SrZrPI in R3m, rhombohedral by RPA@r2SCAN -> E_f -1.20 eV/atom
Ca3Cd4In2 in C2/m by GGA-PBEsol -> E_f -0.41 eV/atom
BeAg2GeS4 in I-4, tetragonal by PET-OMat-S (machine-learned potential) -> E_f -0.45 eV/atom
Ag6PNbS8 in P-4m2, tetragonal by r²SCAN -> E_f -0.36 eV/atom
In2CS in I-42d, tetragonal by PBEsol+D3 -> E_f 0.09 eV/atom
MgCdBeSnS4 in I-4 by HSE -> E_f -0.82 eV/atom
P4SiSe8 in F-43m by SevenNet-0 (machine-learned potential) -> E_f -0.02 eV/atom
AlPb2TaO6 in Fm-3m, cubic by RPA@r2SCAN (remark: doubtful: it includes the strain energy of another functional's geometry) -> E_f -2.45 eV/atom
Al7Bi3As2Sb2 in R3m, rhombohedral by PET-MAD-S 1.6 (machine-learned potential) -> E_f -0.20 eV/atom
BGa3Al3Sb7 in R3m, rhombohedral by GGA-PBEsol -> E_f 0.04 eV/atom
Zr3Hf5Si8 in Pm by PET-MAD-S 1.6 (machine-learned potential) -> E_f -0.91 eV/atom
NaLiCa2I6 in R3, rhombohedral by GGA-PBEsol -> E_f -1.63 eV/atom